Calculated properties

r2SCAN, harmonic predicts that Ti₂MoTl [P4/mmm] has a lowest zone-center optical phonon frequency from r2SCAN (imaginary modes shown as negative) of 105 cm⁻¹, a maximum Γ-point phonon frequency ω_max (r²SCAN, no non-analytic term correction) of 295 cm⁻¹, a lowest wavenumber of the cell-doubling phonons calculated with r2SCAN (negative if imaginary) of 46 cm⁻¹, a largest-magnitude imaginary frequency in the r2SCAN phonon spectrum (shown as negative, 0 if none) of 0 cm⁻¹, a maximum phonon frequency (r2SCAN) of 301 cm⁻¹ and an average phonon frequency (r2SCAN) of 173 cm⁻¹. r2SCAN+U gives beta-MgMoO₄ an incompressibility of 94 GPa. r2SCAN+U gives FeAlF5 [Immm] (gap: HSE06, wavelength: 589, thickness: 500) a calculated Kane parameter Ep for the transition across the lowest direct bandgap of 0.00 eV. r²SCAN predicts that Na₂MgGeO₄ [Pc] has an enthalpy of formation of -2.21 eV/atom.